First-principles data

formula & case & functional & remark & result \\
\hline
amorphous InGaZnO$_4$ with 6.9 OH/nm² & band of the Ga-O stretch of O bonded to Ga, In and Sn (mixed with the Sn-O stretch of O bonded to Ga, In and Sn; one mode per cell) at the reacting site before the step O-SnMe3* + H2O → O-SnMe2(OH)* + CH4 (earlier: SnMe4 binds at O-H and loses Me as CH4), lateral cell size 1.2 nm² & DFT-PBEsol & not checked against measurements; one small patch, and a learned potential made the glass; rough, from few k-points & in-plane infrared intensity I$_x$ + I$_y$ per cell 28 km/mol \\
amorphous In-Ga-Zn oxide (In:Ga:Zn = 4:1:1) & In atom (bonded to 6 O; 2.97 Å from the defect) (the higher in coupling of 2 such) at interstitial H (charge -1; as a hydroxyl; nearest metals Zn at 2.4 Å, In at 2.5 Å, Zn at 2.7 Å, In at 2.8 Å and In at 3.0 Å) & HSE06 on r²SCAN geometries & such values missed their lab check, which had only other elements; a learned potential made the glass; it may ionize in a larger cell; metals trap two of the electrons, and in HSE06 such forms are almost never as stable as charge +1 & C_Q(¹¹⁵In) 199 MHz \\
gaseous AlCl(OH)2 & name: chlorodihydroxoaluminium & G0W0@ωB97X-D3(BJ)//ωB97X-D3(BJ) & not checked against measurements & IE of occupied level 8, numbered from the top with degenerate levels merged 25.1 eV; IE of occupied level 9, numbered from the top with degenerate levels merged 31.2 eV \\
amorphous mixed oxide of indium, gallium and zinc in the atomic proportions 5:1:6 & O atom (bonded to 1 In and 2 Zn; to 2 In and 2 Zn without the defect; 3.91 Å from the defect) at interstitial H (charge -1; as H on metal; nearest metals Zn at 1.7 Å, In at 1.9 Å, Zn at 2.2 Å, Zn at 3.3 Å and In at 3.5 Å) & HSE06 on r²SCAN geometries & such values missed their lab check; a learned potential made the glass; usually not the lowest form at this charge & ¹⁷O quadrupole coupling C_Q (eQV_zz/h) 3.66 MHz \\